First-principles data

Within DFT-PBEsol, Gd3Te2Se [P-3m1, No. 164] (remark: not the ground state) is found to have an elastic constant C13 of 55.08 GPa, an elastic constant C33 of 87.20 GPa, an elastic constant C44 of 61.01 GPa, a largest spin moment on one atom of 6.782 μB, a Poisson's ratio (Hill average) of 0.283 and a longitudinal speed of sound in a polycrystal of 3.663 km/s.
Within DFT-PBEsol, the Sr-Zr-Pd compound SrZrPd2 [P4/mmm, No. 123] is found to have an elastic constant C13 of 48.31 GPa, an elastic constant C33 of 133.4 GPa, an elastic constant C44 of 24.39 GPa, a Drude plasma energy (mean over directions) of 4.197 eV, a Drude plasma energy (in the basal plane) of 4.572 eV and a Drude plasma energy (along c) of 3.322 eV.
Within DFT-PBEsol, the tungsten ruthenium nitride WRuN2 [P3m1, No. 156] is found to have an elastic constant C13 of 262.3 GPa, an elastic constant C33 of 614.0 GPa, an elastic constant C44 of 58.37 GPa, a Drude plasma energy (mean over directions) of 4.758 eV, a Drude plasma energy (in the basal plane) of 4.600 eV and a Drude plasma energy (along c) of 5.061 eV.
TiSHI [R3m, No. 160] was studied in DFT (LDA), where its elastic constant C13 equals 14.14 GPa, its elastic constant C33 equals 63.66 GPa, its elastic constant C44 equals 13.33 GPa and its Poisson's ratio (Hill average) equals 0.255.
Within DFT-r2SCAN, PbSiS4 [I-4, No. 82] is found to have an elastic constant C13 of 19.10 GPa, an elastic constant C33 of 32.77 GPa, an elastic constant C44 of 19.00 GPa, a Poisson's ratio (Hill average) of 0.250, a longitudinal speed of sound in a polycrystal of 2.928 km/s and a transverse speed of sound in a polycrystal of 1.691 km/s.
Within HSE06+D3(BJ), the hafnium tin sulfide HfSn2S6 [R-3, No. 148] is found to have an elastic constant C13 of 14.58 GPa, an elastic constant C33 of 41.89 GPa, an elastic constant C44 of 12.65 GPa and a Poisson's ratio (Hill average) of 0.248.
Within DFT-PBEsol, the Zr-Zn-Al compound Zr2ZnAl [I4/mmm, No. 139] is found to have an elastic constant C13 of 92.80 GPa, an elastic constant C33 of 152.6 GPa, an elastic constant C44 of 94.91 GPa, a Drude plasma energy (mean over directions) of 4.501 eV, a Drude plasma energy (in the basal plane) of 5.029 eV and a resistivity times mean free path, ρλ (mean over directions) of 11.22 10⁻¹⁶ Ω m².
the sodium barium phosphide NaBaP [P4/nmm, No. 129] was studied in DFT-PBEsol, where its elastic constant C13 equals 24.41 GPa, its elastic constant C33 equals 51.93 GPa, its elastic constant C44 equals 17.22 GPa, its Poisson's ratio (Hill average) equals 0.262, its longitudinal speed of sound in a polycrystal equals 4.015 km/s and its transverse speed of sound in a polycrystal equals 2.282 km/s.
Ga3BN3As [P3m1, No. 156] was studied in DFT-HSE06, where its elastic constant C13 equals 66.99 GPa, its elastic constant C33 equals 404.6 GPa, its elastic constant C44 equals 90.80 GPa, its Poisson's ratio (Hill average) equals 0.227, its Vickers hardness (empirical estimate) equals 17.66 GPa and its longitudinal speed of sound in a polycrystal equals 7.543 km/s.
Within DFT-PBEsol, RuNi2Cu [P-6m2] is found to have an elastic constant C13 of 151.5 GPa, an elastic constant C33 of 378.5 GPa, an elastic constant C44 of 77.46 GPa, a Drude plasma energy (mean over directions) of 5.998 eV, a Drude plasma energy (in the basal plane) of 6.146 eV and a Drude plasma energy (along c) of 5.689 eV.
SbAsN6 [R3, No. 146] was studied in BLYP+D3(BJ)+SOC, where its elastic constant C13 equals 50.33 GPa, its elastic constant C33 equals 353.3 GPa, its elastic constant C44 equals 65.00 GPa, its Poisson's ratio (Hill average) equals 0.300, its longitudinal speed of sound in a polycrystal equals 5.724 km/s and its transverse speed of sound in a polycrystal equals 3.058 km/s.
the barium lutetium oxide Ba3Lu4O9 [R32, No. 155] was studied in DFT-PBEsol, where its elastic constant C13 equals 59.86 GPa, its elastic constant C33 equals 228.3 GPa, its elastic constant C44 equals 43.84 GPa, its Poisson's ratio (Hill average) equals 0.293, its longitudinal speed of sound in a polycrystal equals 4.832 km/s and its transverse speed of sound in a polycrystal equals 2.612 km/s.